Calculated properties

[rev-vdW-DF2+U] SrAl2HfO6 (space group #155): electron band mass = 0.67 m_0
[GGA-PBE] AgAl (space group #187): resistivity–mean free path product in the basal plane = 11.97 10⁻¹⁶ Ω m², ρ0 × λ (∥ c) = 11.86 10⁻¹⁶ Ω m²
[GGA-PBEsol] ordered Ge0.125Si0.875 (space group #12), (010) biaxial strain, ε = -1.5%: average volume per atom = 20.0 Å3/atom
[EAM (force field)] Co2NiCu2 (space group #44), (010) biaxial strain, ε = +1%: strain-induced change in total energy = 1.143 meV/atom, average of the two in-plane principal stresses (tension taken as positive) = 1.566 GPa
[AM05] ordered CoGa0.5Al0.5 (space group #123): DOS within ~0.2 eV of EF = 0.512 states/eV per atom, mean magnitude of the group velocity on the Fermi surface = 2.635 10⁵ m/s
[WC] ZrPtSe4 (space group #164) (remark: doubtful: it includes the strain energy of another functional's geometry): formation energy per atom = -0.87 eV per atom
[r²SCAN] Mg2CeCu9 (space group #194): DOS within ~0.4 eV of EF = 0.780 states/eV per atom
[optB88-vdW] ordered Sn1.5Ge0.5SiN4 (space group #6), (010) biaxial strain, ε = +0.75%: theoretical Eg (direct) = 1.157 eV
[GGA-PBEsol] BiSbTe3, sheet, +0.8% biaxial strain in its plane: ionization energy = 5.15 eV
[optB86b-vdW] In3AlGa2P6 (space group #157), (0001) biaxial strain, ε = +2%: electron band mass = 0.14 m_0
[GGA-PBEsol] MoVS4 (space group P-6m2), +1.5% biaxial strain in the (0001) plane: net magnetic moment μ = 0.11 Bohr magnetons per atom
[GGA-PBE] ScSn2BiO6 (space group Imm2), at 6 GPa: average volume per atom = 14.3 Å3/atom
[r²SCAN] Ba3BPO3 (space group #194), +2% biaxial strain parallel to (0001), zero out-of-plane strain (remark: without LO-TO splitting): highest optical phonon frequency at Γ = 1174 cm-1
[GGA-PBE] Ag2Bi (space group P6/mmm): mean magnitude of the group velocity on the Fermi surface = 8.493 10⁵ m/s
[r²SCAN] ZnB4Sn (space group #47): DOS within ~0.2 eV of EF = 0.202 states/eV per atom
[SevenNet-0 (machine-learned potential)] MnFePtNi9 (space group #99): C44 = 88.19 GPa, Poisson's ratio (Hill) = 0.364, longitudinal sound speed in the polycrystalline material = 5.251 km s⁻¹, shear sound speed (polycrystalline) = 2.429 km s⁻¹, Debye temperature ΘD from the average sound velocity = 361.8 K